DFT results

With r²SCAN, we obtain for SiGe7 (space group P3m1) (-4.5% uniaxial deformation along [0001]) a lowest optical phonon at the zone centre (negative if imaginary) of 49.78 cm⁻¹. Calculations on 4H-ZnS (space group P63mc) with PET-OMat-S (machine-learned potential) yield a lowest optical phonon at the zone centre (negative if imaginary) of 58.33 cm⁻¹. With SevenNet-0+D3(BJ) (machine-learned potential), we obtain for ZnMgO2 (space group Pmn21) a lowest optical phonon at the zone centre (negative if imaginary) of 111.5 cm⁻¹. Calculations on tantalum tetratelluride (space group P4/mcc) with PBE yield a lowest optical phonon at the zone centre (negative if imaginary) of 63.05 cm⁻¹.